DFT results

Calculations on the (100) surface of CaRuRhC2 (I-4m2) (11.1 Å film) with SOGGA yield a work function of 4.67 eV.
With DFT (r2SCAN), we obtain for the (110) surface plane of Ir2CuZn (P4mm) (3.8 Å thick film) a surface energy of 2.34 J/m².
Calculations on Bi substituting for Ni in Cs2Ni3S4 (P63/mmc) (1 in 12) with MS0 (remark: doubtful) yield a net spin moment of the cell of 0.500 μB and a largest spin moment on one atom of 0.102 μB.
Calculations on the (001) surface of Fe4Pt3Pd2 (C2/m) (7.7 Å film) with r2SCAN+rVV10 yield a density of states within about 0.2 eV of the Fermi level of 0.603 states/eV per atom, a spin polarisation near the Fermi level of -60.48 % and a largest spin moment on one atom of 3.474 μB.
Calculations on a (111)-oriented film of Sr2Rh (thickness ~8 Å, Ca replacing the outermost Sr atoms) with DFT (PBEsol) yield a mean distance to the nearest neighbour of 3.055 Å, a height between the outermost atoms of 5.968 Å and a distance from a replaced site to the nearest atom of the rest of the film of 3.077 Å.
Calculations on the (11-20) surface of Ba2Ga3Si (P-6m2) (8.6 Å film) with DFT (PBEsol) yield a density of states within about 0.2 eV of the Fermi level of 0.611 states/eV per atom.
Calculations on Cs2AgAs (Cmcm) with MS-PBEl yield a volume of 39.3 Å³ per atom.
Calculations on a neutral missing Zn atom (VZn) (site 1 of 3) in Ba2AgZn4Ge3 (P-4m2) (40 atoms per supercell) with DFT (PBEsol) yield a density of states within about 0.4 eV of the Fermi level of 0.382 states/eV per atom.
With DFT (PBEsol), we obtain for Ga substituting for Fe in L12 Fe3Pt (Pm-3m) (1 in 24) a lattice constant a of 3.675 Å, a mean distance from the doped site to its 12 nearest neighbours of 2.623 Å and a change in volume per atom of 0.144 %.
With AM05, we obtain for a neutral missing Sb atom (VSb) (site 2 of 3) in La4Ni3Sb8 (Fmm2) (30 atoms per supercell) a density of states within about 0.4 eV of the Fermi level of 0.574 states/eV per atom.
With HSEsol+SOC, we obtain for Y2LuScO6 (P-6m2) a mean electron effective mass of 0.90 electron masses.
With DFT (r2SCAN), we obtain for the (110) surface plane of Sc3Rh2Pt (P4/mmm) (9.1 Å thick film) (remark: doubtful) a density of states within about 0.2 eV of the Fermi level of 0.509 states/eV per atom.
Calculations on a neutral missing Ge atom (VGe) in Ti5Ge3O (P6_3/mcm) (36-atom supercell, referenced to the pure elements) with MACE-MPA-0 (machine-learned potential) yield a formation energy of 3.09 eV.
Calculations on CuIn2Se3Cl (Cm) with DFT (PBEsol) yield a bulk modulus of 24 GPa.
Calculations on the (100) surface of Sr3GeO (Pnma) (14.2 Å film) with r2SCAN+D3(BJ)-ATM yield an electron affinity of 1.66 eV.
Calculations on a neutral O interstitial in YSc7 (Fm-3m) (32-atom cell, Y-rich) with OFR2 (remark: doubtful: it includes the strain energy of another functional's geometry) yield a formation energy of -6.11 eV.